DFT results

| Compound | Symmetry | Method | Result |
|---|---|---|---|
| Hf2Ni12P7 | P-6 | r²SCAN | imaginary part of the interband dielectric function at 3 eV 13; imaginary part of the interband dielectric function at 5 eV 7.2 |
| SiSnTe3 | C2/m | r2SCAN+rVV10 | average volume per atom 33.8 Å³/atom |